First-principles data

Q: What does r²SCAN give for Mg12PdIn3 intermetallic (space group No. 123)?
A: The DOS(EF) is 0.38 per eV per atom.

Q: What does r2SCAN+rVV10 give for La2Ag5Cl12 (lanthanum silver chloride) (space group No. 2)?
A: The DOS(EF) is 0.24 per eV per atom.

Q: What does r²SCAN give for ZrRhAl intermetallic (space group No. 189)?
A: The DOS(EF) is 0.56 per eV per atom.

Task: estimate the r²SCAN result for Sc5Zr3N8 (space group R-3m).
Answer: DOS(EF) 0.21 per eV per atom